Simulation summary

Compound	Space group	System	Functional	Remark	Defect formation energy [eV]
AgGaTe2	R3m, No. 160	Te_Ga[0] defect, 28-atom supercell, referenced to the pure elements	MACE-MPA-0 (machine-learned potential)	-	1.00
K2CrOF5	C2/c	neutral He interstitial, 36-atom cell, from the pure elements	r2SCAN+rVV10	doubtful: it includes the strain energy of another functional's geometry	0.30
WMo2Se2Te4	P-6m2, No. 187	Vac_Mo[0] defect, 36-atom supercell, referenced to the pure elements	HSE	doubtful: it includes the strain energy of another functional's geometry	3.61
Sr3PdGa3	P-1, No. 2	Vac_Ga[0] defect (next to 2 Ga), 28-atom supercell, referenced to the pure elements	HSE	doubtful: it includes the strain energy of another functional's geometry	1.05
CdZn3SnO6	R3m	neutral Sn-on-Zn antisite (site 2 of 3), 33-atom cell, from the pure elements	HSE	doubtful: it includes the strain energy of another functional's geometry	0.15
Hf2Nb2CN2	Imm2, No. 44	Vac_N[0] defect (site 1 of 2), 35-atom supercell, referenced to the pure elements	PET-OMAD-S (machine-learned potential)	-	3.17
PtPd6Au2	C2/m	neutral Pd vacancy (next to 1 Au, 8 Pd and 3 Pt), 36-atom cell, from the pure elements	HSE	doubtful: it includes the strain energy of another functional's geometry	1.19
Sc5Ir6Sn	C2/m, No. 12	Ir_Sc[0] defect (site 2 of 3), 24-atom supercell, referenced to the pure elements	GGA-PBEsol	-	3.23
NbSi4C5	P3m1, No. 156	Li_i[0] defect, 70-atom supercell, referenced to the pure elements	MS1	doubtful: it includes the strain energy of another functional's geometry	0.56
InGaPSb	Pmm2, No. 25	In_Sb[0] defect (next to 4 In), 32-atom supercell, referenced to the pure elements	GGA-PBEsol	-	0.78
In3Ga3Se8	R-3m	neutral Ga-on-Se antisite (next to 2 Ga and 2 In), 28-atom cell, from the pure elements	MACE-MPA-0 (machine-learned potential)	-	1.13
LaPd4P2	P42/mnm, No. 136	P_Pd[0] defect, 28-atom supercell, referenced to the pure elements	r²SCAN	-	0.77
BSe	-	Vac_Se[0] defect in a sheet, boron-rich, 36 atoms/cell	PET-OMat-S+D3(BJ) (machine-learned potential)	-	3.96
Hf2Zr2S5Te3	P1, No. 1	Te_S[0] defect (site 4 of 5), 24-atom supercell, referenced to the pure elements	rVV10	doubtful: it relaxed to a cell whose proportions differ from the given one's by over 8%	1.50
SnPtS2Te2	Pm, No. 6	Te_i[0] defect, 24-atom supercell, referenced to the pure elements	r2SCAN+rVV10+SOC	doubtful: it includes the strain energy of another functional's geometry	2.30
CoCuAl6	Pmmm, No. 47	Cu_Co[0] defect, 32-atom supercell, referenced to the pure elements	r²SCAN	-	0.50
SnSi3C2Ge2	Pm	neutral Si vacancy (site 5 of 6), 32-atom cell, from the pure elements	GGA-PBEsol	-	2.39
La2Cu4AlSn3	P-4m2, No. 115	Al_La[0] defect, 30-atom supercell, referenced to the pure elements	optB88-vdW	doubtful: it includes the strain energy of another functional's geometry	3.80
Sc6PtTe2	P31m, No. 157	N_i[0] defect, 27-atom supercell, referenced to the pure elements	HSE	doubtful: it includes the strain energy of another functional's geometry	-1.88
TiTa2Mo5	I4/mmm, No. 139	Ti_Ta[0] defect, 32-atom supercell, referenced to the pure elements	r²SCAN	-	0.28
In5AlP6	Pmm2, No. 25	Al_P[0] defect (site 3 of 4), 24-atom supercell, referenced to the pure elements	SevenNet-l3i5 (machine-learned potential)	-	1.76
Y8As4PSe3	R-3m, No. 166	As_i[0] defect, 32-atom supercell, referenced to the pure elements	PET-OMAD-S (machine-learned potential)	-	3.26
CdCrF6	R-3, No. 148	H_i[0] defect, 32-atom supercell, referenced to the pure elements	HSE	doubtful: it includes the strain energy of another functional's geometry	-1.22
W2TiMoSe8	Pmm2	neutral W interstitial, 24-atom cell, from the pure elements	PET-OMAD-S (machine-learned potential)	doubtful: it includes the strain energy of another functional's geometry	2.00
Ca2RhIr3Sn4	P-4m2, No. 115	Vac_Sn[0] defect (site 1 of 3), 30-atom supercell, referenced to the pure elements	MACE-MPA-0 (machine-learned potential)	-	2.07
Hf4GaSnN2	P-6m2, No. 187	O_i[0] defect, 32-atom supercell, referenced to the pure elements	r²SCAN	-	-3.12
Ti6N2O	P-31m, No. 162	Ti_i[0] defect, 27-atom supercell, referenced to the pure elements	GGA-PBEsol	-	4.87
Pd8Au	I4/mmm, No. 139	Au_Pd[0] defect (next to 2 Au and 10 Pd), gold-rich, 27 atoms/cell	HSE	doubtful: it includes the strain energy of another functional's geometry	-0.28
In3Al3N2As4	P3m1, No. 156	Vac_In[0] defect (next to 4 As), 36-atom supercell, referenced to the pure elements	GGA-PBEsol	-	1.36
Ba2CuGa3Ge4	P-4m2, No. 115	Ge_i[0] defect, 30-atom supercell, referenced to the pure elements	GGA-PBEsol	-	1.64
ScAlN2	P2/m	neutral N vacancy (site 2 of 4), 48-atom cell, from the pure elements	AM05	doubtful: it includes the strain energy of another functional's geometry	3.54
Ca3Ir4Ge4	I-43m, No. 217	B_i[0] defect, 33-atom supercell, referenced to the pure elements	optB88-vdW	doubtful: it includes the strain energy of another functional's geometry	0.73